## pristine InP(110) after adsorption of 2.0 HF/nm², 1.47 nm² slab cell
r2SCAN+rVV10 results
remark: a rebuilt layer, which a real surface needn't reach; from a provisional projection
initial-state average ICOHP of the back bonds to P left unbroken, for surface In that gains 1 added F neighbors: -4.76 eV
ICOHP_avg,after of retained In–P back bonds for surface In coordinated by 1 added F: -4.53 eV